Calculated properties

## Al<sub>3</sub>Zn<sub>4</sub>La<sub>2</sub>Si (C222, #21), gold-for-zinc substitution (site 2 of 3), site fraction 1/12
HSE06 results
density of states within about 0.4 eV of the Fermi level: 0.243 states/eV per atom

## cadmium silicon phosphide (I-42d, #122), titanium-for-cadmium substitution, site fraction 1/10
HSE06 results
substitution energy: -0.48 eV

## Sc5Co2Au (Fmmm), neutral Co-on-Au antisite, 32-atom cell
GAM results
density of states within about 0.4 eV of the Fermi level: 1.119 states/eV per atom

## ZnPt<sub>3</sub>Ti<sub>2</sub> (C2/m, #12)
r²SCAN results
magnetic moment: 0.14 μB/atom